tungsten ruthenium oxide (WRu3O8) (P2/m)
functional: r²SCAN+rVV10
remark: doubtful: the average over energy may be far from the value at the Fermi level itself, and can even change the other way
density of states N(E) averaged over approximately EF ± 0.4 eV: 0.543 states/eV per atom

ordered Mg0.5Zn0.5O (P3m1), -0.5% biaxial strain in the (0001) plane
functional: PET-OMat-S (machine-learned potential)
average volume per atom: 12.3 Å3/atom

ordered Sn0.8Ge0.2Se2 (P-3m1)
functional: MACE-MPA-0+D3(BJ) (machine-learned potential)
lowest optical phonon frequency at Γ (imaginary shown as negative): 11.28 cm-1

cinnabar-type cadmium telluride
functional: LDA+SOC
G_VRH: 18.33 GPa
Young's modulus (Voigt–Reuss–Hill average): 49.02 GPa
elastic constant C11: 69.69 GPa
elastic constant C12: 33.22 GPa
elastic constant C13: 42.81 GPa
elastic constant C33: 77.38 GPa
lab value: CdTe (F-43m): shear modulus = 13.9 GPa (polycrystal), Young's modulus = 38.4 GPa

B2AsSb (P-4m2), -1% biaxial strain in the (001) plane
functional: PBE
strain perpendicular to the (001) plane: 0.527 %

ordered ReW0.5Mo0.5Te4 (Pm)
functional: r²SCAN+rVV10
average volume per atom: 26.0 Å3/atom

KNa2SbBr6 (P4/m)
functional: PBEsol
calculated direct band gap: 0.856 eV

yttrium scandium nitride (YSc2N3) (P-3m1), -2.4% biaxial strain in the (0001) plane
functional: MACE-MPA-0+D3(BJ) (machine-learned potential)
lowest optical phonon frequency at Γ (imaginary shown as negative): 159.6 cm-1

ordered W0.25Mo0.75S2 (Pmm2)
functional: PET-OMAD-S+D3(BJ) (machine-learned potential)
lowest optical phonon frequency at Γ (imaginary shown as negative): 37.99 cm-1

rutile hafnia
functional: SCAN
K0: 241 GPa
lab value: HfO2 (PbCl2 type, Pnma): bulk modulus = 340 GPa

intermetallic Ru2CoAl3 (Pmmm)
functional: rev-vdW-DF2
remark: doubtful: it includes the strain energy of another functional's geometry
enthalpy of formation: -0.63 eV atom⁻¹

tungsten molybdenum silicide (W2MoSi6) (C222), +1.5% biaxial strain in the (001) plane
functional: PBEsol
remark: without LO-TO splitting
highest optical phonon frequency at Γ: 422 cm-1

manganese iron fluoride (Mn3FeF8) (P-4)
functional: PBE+U
enthalpy of formation: -2.83 eV atom⁻¹

rubidium lithium rhodium fluoride (Rb2LiRhF6) (P-3m1)
functional: PBEsol
remark: doubtful
hole eff. mass (directional harmonic avg.): 8.001 m₀

intermetallic Ir3Co7 (P3m1)
functional: r2SCAN
a: 2.623 angstrom
unit-cell parameter c: 20.38 angstrom
theoretical density: 13.53 g/cm³
mean NN distance: 2.489 angstrom
minimum distance from Co to its nearest neighbors: 2.417 angstrom
largest Co–ligand distance in the first coordination shell: 2.626 angstrom

CaMnO2 (C2/m), -2.4% biaxial strain in the (001) plane
functional: LDA
remark: doubtful
hole eff. mass (directional harmonic avg.): 1.333 m₀

Ge2SbInSe5 (P3m1)
functional: r²SCAN+rVV10
enthalpy of formation: -0.33 eV atom⁻¹

molybdenum niobium nitride (MoNb2N3) (P4/mmm)
functional: PET-OMat-S (machine-learned potential)
average volume per atom: 10.8 Å3/atom

ordered VSnS3.5Se0.5 (P3m1), +2% uniaxial strain along [11-20]
functional: PBE+D3(BJ)
magnetic moment: 0.18 μ_B/atom

ordered Mg0.5Zn0.5SiN2 (Pc), at 10 GPa
functional: r²SCAN+rVV10
effective mass of electrons: 0.37 m₀

intermetallic Li3Pt (Fm-3m)
functional: LDA
average volume per atom: 12.9 Å3/atom

Re (P63/mmc), +2% uniaxial strain along [0001]
functional: r2SCAN
average volume per atom: 14.9 Å3/atom

zirconium tantalum molybdenum selenide (ZrTaMo2Se8), 2D form
functional: LDA
density of states N(E) averaged over approximately EF ± 0.2 eV: 0.696 states/eV per atom

ordered Si0.5Ge0.5 (Pmm2), +2.4% biaxial strain in the (001) plane
functional: PBE
a: 4.056 angstrom
b: 8.117 angstrom
unit-cell parameter c: 5.489 angstrom
theoretical density: 3.702 g/cm³
mean NN distance: 2.424 angstrom
minimum distance from Ge to its nearest neighbors: 2.436 angstrom